Simulation summary

Q: What does r2SCAN+rVV10 give for the reaction Ga-O + H2 → Ga-H + H-O of one molecule with one Ga-O bond in amorphous InGaZnO4 (at one 2.13 Å bond picked for a low transition state, with the attacked Ga bonded to 5 O, and the leaving O to 2 Zn, 1 In and 1 Ga at angles of 93°, 121° and 129° to the bond, at the transition state) (remark: a learned potential made the glass; reducing the cations instead may be far more favourable)?
A: The atoms-in-molecules (AIM) charge on the Ga undergoing attack is 1.88 e, the leaving O Bader charge is -1.20 e, the AIM charge on the attacking hydrogen atom from the reactant molecule is -0.29 e and the Bader charge q(H) of the transferred atom is 0.30 e.

Task: estimate the r2SCAN+rVV10 result for the reaction Ga-O + H2O → Ga-OH + H-O of one molecule with one Ga-O bond in amorphous Ga2O3 (at one 1.82 Å bond picked as typical, with the attacked Ga bonded to 4 O, and the leaving O to 3 Ga at angles of 119° and 133° to the bond, with the molecule beside it, before it reacts) (remark: a learned potential made the glass; other bonds change too).
Answer: atoms-in-molecules (AIM) charge on the Ga undergoing attack 1.97 e, leaving O Bader charge -1.30 e, Bader charge of the oxygen from the molecule -1.33 e and Bader charge q(H) of the transferred atom 0.65 e